The reaction N-H* + Si2Cl6 → N-Si(SiCl3)Cl2* + HCl (first ligand exchange; SiCl3 = trichlorosilyl) on NH2- and H-passivated Si(100)-2×1 with one of each per dimer, lined up on opposite sides of the dimer row (1.18 nm² supercell) was studied in r2SCAN+rVV10, where its ZPE contribution to the barrier height measured from the separated reactants equals 0.04 eV. Within r2SCAN+rVV10, the reaction Ti(NMe2)4 → Ti(NMe2)3* + NMe2* (dissociative adsorption) on clean (0001) surface of Ti (1.19 nm² surface cell) (remark: r2SCAN+rVV10's magnetism here may be an artefact; the saddle covers only a later part of the step) is found to have a zero-point vibrational energy (ZPVE) correction to the TS energy, relative to the separated reactants of -0.07 eV. The reaction Si-O + HBr → Si-Br + H-O of one molecule with one Si-O bond in amorphous La2Si2O7 (at one 1.66 Å bond picked for a low transition state, with the attacked Si bonded to 4 O, and the leaving O to 2 Si at an angle of 123° to the bond) was studied in r2SCAN+rVV10 (remark: a learned potential made the glass; other bonds change too; the highest of 2 saddles; rough, as the saddle's unstable mode wasn't resolved), where its ΔZPE‡ relative to the separated gas molecule and glass host equals 0.14 eV. The reaction O-InMe2* + O3 → O-InMe(OOOMe)* (oxidant's insertion; following O-H* + InMe3 → O-InMe2* + CH4; the grafted In is bonded to one O and one OH of the surface) on hydroxylated bixbyite In2O3(111), with 3.4 bridging OH per nm² (1.78 nm² cell) was studied in r2SCAN+rVV10 (remark: the saddle may be that of another motion), where its zero-point vibrational energy (ZPVE) correction to the TS energy, relative to the separated reactants equals -0.03 eV.